Computed values

| Compound | Space group | System | Theory | Remark | Result |
|---|---|---|---|---|---|
| a-In–Ga–Zn–O with cation ratio In:Ga:Zn = 2:1:2 | - | free of defects | r2SCAN ΔSCF | such values missed their lab check; a learned potential made the glass | change in mean BE(O 1s) − BE(Ga 2p), quenched minus crystalline β-Ga2O3, mean of 7 quenched samples -0.35 eV; change in mean BE(O 1s) − BE(Ga 2p), quenched minus crystalline β-Ga2O3, lowest of 7 quenched samples -0.43 eV; shift in mean EB(O 1s) − EB(Ga 2p) with respect to crystalline β-Ga2O3, largest of 7 quenched samples -0.27 eV; 1 × standard deviation of the change in the average binding-energy difference, O 1s minus Ga 2p, over 7 melt-quenched models 0.05 eV; sample-minus-crystalline In2O3 shift in the mean O 1s − In 3d binding-energy difference, averaged over 7 quenched samples 0.08 eV; shift in mean EB(O 1s) − EB(In 3d) with respect to crystalline In2O3, lowest of 7 quenched samples 0.01 eV |
| NiSi | Pnma | N-N pair (N off-centre on a vacant Ni site), MnP type structure, 96-site supercell, 3.08 Å apart, on lattice sites 3.34 Å apart, sharing 1 host neighbour, each N beside 3 Si and 1 Ni | PBEsol on rescaled r2SCAN geometries | not checked against measurements; may include binding to the vacancy beside N; the interaction reaches far, so further shells and periodic images may matter | binding energy of the complex (positive if association is favoured) -0.377 eV |
| wurtzite AlN | P63mc | C on N's site next to S on N's site, charge +1, spin 1/2, about Cs symmetry, nucleus: Al with 3 N at 1.85 to 1.86 Å and 1 S at 2.21 Å, 3.15 Å from the atom with the most spin | PBEsol on HSE06 geometries | - | quadrupole coupling constant CQ(²⁷Al) 12.0 MHz; Voronoi spin population of the atom 0.001 electrons |
| corundum (Al2O3) | - | C substitutional on O next to a Ge substitutional on Al, charge +1, spin 1, about C1 symmetry, nucleus: O with 4 Al at 1.86 to 2.00 Å, 2.65 Å from the atom with the most spin | HSE06 | - | PAW-sphere p spin population of the atom 0.043 electrons |
| short-circuited Ru(0001)/Pca2_1-HfO2(111)/Ru(0001) heterostructure | - | 6 cation planes thick, hcp Ru strained to fit the film, abrupt single-domain model, polarization counted from cubic fluorite, with 1/2 O removed and 1/2 F added for each outermost cation at its top interface, polarized away from the top interface | RPBE on r2SCAN+rVV10 geometries | not checked against measurements; includes any change in the interface's reconstruction | energy change from the stoichiometric interface (relative to O2 and F2 at 0 K, uncorrected) 0.01 eV per O replaced |
| rock-salt MgO with 2 Ga for Mg and 2 Li for Mg in 16 formula units | - | lowest arrangement found, stress-free, space group P4/mmm, pseudocubic axes a ≤ b ≤ c | PBEsol on r2SCAN+rVV10 geometries | not checked against measurements | average Born effective charge of Ga along the a axis 3.42 e; mean gallium dynamical effective charge along the b axis 2.88 e; average dynamical effective charge of gallium in the c direction 2.88 e; average Born effective charge of O along the a axis -2.02 e; mean oxygen dynamical effective charge along the b axis -1.98 e; average dynamical effective charge of oxygen in the c direction -1.98 e |
| H2S/zb-ZnS(110) (one molecule per top-layer Zn, 1/3 dissociated into SH and H) | - | band of the wag of SH2 bonded to Zn (mixed with the rock of SH2 bonded to Zn; the higher in wavenumber of 2 such; 2 modes per cell) at the reacting site before the step S-H* + MoO2Cl2 → S-MoO2Cl* + HCl, cell area 1.2 nm² | PBEsol | - | harmonic band position averaged over modes with intensities as weights 665 1/cm |
| monoclinic HfO2 | P21/c | Ba on Hf's site next to Nb on Hf's site, charge 0, spin 1/2, about C1 symmetry | r2SCAN on HSE06 geometries | this charge is never the stable one | total spin population on the Ba atoms 0.02 electrons; total spin population on the Hf atoms -0.03 electrons; total spin population on the Nb atoms 0.00 electrons; total spin population on the O atoms 1.00 electrons |
| layered hexagonal (held flat) AlN with Y on 8.33% of the cation sites | - | clamped to the wurtzite phase's (0001) plane at -1% biaxial strain, one quasi-random Al44Y4N48 cell | r2SCAN+rVV10 | - | average effective coordination number of Al 3.3; average bond length of Al 1.806 Å; average effective coordination number of Y 4.3; average bond length of Y 2.129 Å; average effective coordination number of N 3.2; average bond length of N 1.810 Å |
| zincblende GaP | - | interstitial Li, Δμi = 0 for all elements, relative to the elemental phases | r2SCAN with HSE06 band edges | a lower state may be missing; not checked against measurements | formation energy with the Fermi level at midgap -0.08 eV; q minimizing the formation energy E_f(q) at EF = Eg/2 above the VBM 1 e |
| CpH(ads) on Ir(100) | - | - | RPBE//rev-vdW-DF2 | the same calculation in rev-vdW-DF2 missed its lab check | adsorbate binding energy (negative = attractive) -1.60 eV; formation energy (reference species: CH4(g), H2(g)) 4.90 eV |
| ZrO2 | Pca21 | interstitial Cr | HSE06 | this charge state isn't settled | nearest-neighbor Cr-O distance (charge state -1) 1.95 Å |